{"formula": "4H-silicon carbide", "sg": "P6_3mc, no. 186", "case": "nitrogen interstitial, most stable configuration on the diffusion path", "xc": "DFT (PBEsol)", "remark": "a rival form or path lies close; not checked against measurements", "relaxation volume (charge 0) [Å³]": 11.2}
{"formula": "MnP-type NiSi", "sg": "Pnma", "case": "Zn on Ni's site next to a vacancy of Ni, in the lowest form on its migration path", "xc": "RPBE", "remark": "a rival form or path lies close; not checked against measurements", "relaxation volume [Å³]": 0.7}
{"formula": "TiSi (titanium monosilicide)", "sg": "Pnma, no. 62", "case": "titanium self-interstitial, with one silicon atom dislodged from its original site", "xc": "DFT (r2SCAN)", "remark": "it's magnetic in only some functionals", "relaxation volume (192-site supercell) [Å³]": 25.4, "distance from the defect atom to the nearest Si atom [Å]": 2.35, "Bader charge of the Ti defect atom [e]": 0.80, "local magnetic moment of the Ti defect atom along the cell's [μB]": 0.46}
{"formula": "zircon (ZrSiO4)", "case": "vacant oxygen site, lowest-energy configuration for each charge state", "xc": "DD-r2SCAN", "remark": "not checked against measurements", "relaxation volume (charge -1, Fermi level at the valence band top) [Å³]": 0.5, "relaxation volume (charge -1, Fermi level at the conduction band bottom) [Å³]": -3.8}
{"formula": "HfSiO4 (hafnium orthosilicate)", "sg": "I4_1/amd, no. 141", "case": "tin on the hafnium site, lowest-energy configuration for each charge state", "xc": "HSEsol", "remark": "not checked against measurements", "relaxation volume (charge 0) [Å³]": -1.4, "slope of the formation energy with tensile biaxial strain in the (001) plane (charge 0) [meV/%]": 62, "slope of the formation energy with tensile strain under uniaxial stress along [100] (charge 0) [meV/%]": 29}
{"formula": "sinoite (disilicon dinitride oxide)", "case": "titanium on the silicon site, lowest-energy configuration for each charge state", "xc": "DD-r2SCAN", "remark": "not checked against measurements", "relaxation volume (charge 0) [Å³]": 8.4, "slope of the formation energy with tensile biaxial strain in the (001) plane (charge 0) [meV/%]": -146, "slope of the formation energy with tensile strain under uniaxial stress along [100] (charge 0) [meV/%]": -75}
{"formula": "cassiterite (stannic oxide)", "case": "fluorine on the oxygen site, lowest-energy configuration for each charge state", "xc": "hybrid DFT (HSE06)", "remark": "not checked against measurements", "relaxation volume (charge +1, Fermi level at the valence band top) [Å³]": 0.8, "relaxation volume (charge +1, Fermi level at the conduction band bottom) [Å³]": 9.6, "slope of the formation energy with tensile biaxial strain in the (001) plane (charge +1, Fermi level at the valence band top) [meV/%]": 1, "slope of the formation energy with tensile strain under uniaxial stress along [100] (charge +1, Fermi level at the valence band top) [meV/%]": 0}
{"formula": "Au", "sg": "Fm-3m", "case": "In on Au's site", "xc": "DFT (r2SCAN)", "remark": "the same calculation in PBEsol missed its lab check", "relaxation volume [Å³]": 3.1, "slope of the formation energy with tensile biaxial strain in the (111) plane [meV/%]": -16, "slope of the formation energy with tensile strain under uniaxial stress along [100] [meV/%]": -2}